## hydroxyl-covered (0001) face of alpha-Al2O3 bearing 15.3 bridged OH groups per square nanometre, Sb atom (in C4H12N2Sb; bonded to 2 N, and to O of the surface) of the adsorbed product of the step O-H* + Sb(NMe2)3 → O-Sb(NMe2)2* + HNMe2, coverage 0.73 × 10¹⁴ cm⁻²
PBEsol ΔSCF on r2SCAN+rVV10 geometries results
remark: not checked against measurements; the product may have lower forms; less sure, as electrons probably drifted into a level that the hole pulls down
core-level Sb 3d5/2 binding-energy shift (relative to Sb bonded to 3 N in gaseous Sb(NMe2)3): -0.67 eV